[SevenNet-0 (machine-learned potential)] Fe2PtNi9 (space group P-3m1): incompressibility = 209 GPa
[GGA-PBEsol] monoclinic ordered InP₀.₅As₀.₅ (space group Pm): cell parameter a = 7.309 angstrom, b lattice parameter = 4.225 angstrom, c-axis lattice parameter = 10.34 angstrom
[GGA-PBE] LiAlO2 (space group P41212), (001) surface, 4.7 Å film: E_surf = 1.57 J/m2
[HSE06@PBE] tetragonal stannic sulfide(1 1 0) slab (space group I4̄2d), slab thickness = 13.6 Å: CBM depth below vacuum = 4.66 eV; vs measured: SnS2 (P-3m1): electron affinity 4.16 eV (single crystal, 300 K, slight surface contamination, possible band bending, XPS and IPES)